Cu2HgGeS2Te2 in Fmm2 was studied in PET-MAD-S 1.6 (machine-learned potential), where its formation energy equals -0.2 eV per atom.
Within DFT (PBEsol), ordered Ba2AuAs0.5P0.5 in P2/m is found to have a formation energy of -0.8 eV per atom.
Within HSE06 hybrid DFT, SnGe2O6 in Ima2 is found to have a formation energy of -1.5 eV per atom.
Within BEEF-vdW, Y2ZrP3 in I4/mmm is found to have a formation energy of -1.5 eV per atom.
Within r2SCAN meta-GGA, InAl5As4P2 in P3m1 is found to have a formation energy of -0.6 eV per atom.
Within PET-OMAD-S (machine-learned potential), SiGe5 in P-4m2 is found to have a formation energy of 0.0 eV per atom.
Within AM05, MgTiCuIn in P4mm is found to have a formation energy of -0.1 eV per atom.
Within SCAN, Ti2MoAl5 in Pmmm is found to have a formation energy of -0.4 eV per atom.
TlCuHfSe3 in Cmcm was studied in optB88-vdW, where its formation energy equals -0.9 eV per atom.
HfGe2 in Fddd was studied in DFT (PBEsol), where its formation energy equals -0.5 eV per atom.
Within DFT (PBEsol), ordered SrMgSi0.25Ge0.75 in Pm is found to have a formation energy of -0.5 eV per atom.
Hg3Zn3SeS3Te2 in Cm was studied in r2SCAN+D3(BJ), where its formation energy equals -0.5 eV per atom.
Within HSE06 hybrid DFT, VTa4TiC6 in P-3m1 is found to have a formation energy of -0.8 eV per atom.
Within r2SCAN meta-GGA, Al3P2As in Cm is found to have a formation energy of -0.7 eV per atom.
Within MACE-MPA-0 (machine-learned potential), SrCd2Ge2 in I4/mmm is found to have a formation energy of -0.3 eV per atom.
NaAuP2 in Cm was studied in PBEsol+D3(BJ), where its formation energy equals -0.2 eV per atom.